formula & case & method & remark & result \\
\hline
m-ZrO2 & Sr_{Zr}-F_{O}, defect charge -1, O site with CN = 3, host d(O–Zr) = 2.05–2.16 Å & DFT-r2SCAN & - & O Bader charge (one atom, 4.6 Å from the defect center) -1.35 e \\
aminated monoclinic HfO2(001) slab with 3.8 NH2 and 3.8 OH per nm², both in bridge sites & surface O atom (bonded to 2 Hf, and to B of the adsorbate; 0.3 Å below the adsorbate-free surface's top heavy atom) beside intact adsorbed BF3, adsorbate coverage of 0.95 per nm² & r2SCAN on r2SCAN+rVV10 geometries & the surface is metastable, as it has a lower form & ground-state Bader charge of O -1.43 e; Q_Bader of O (final state, incl. core-hole charge) -0.85 e \\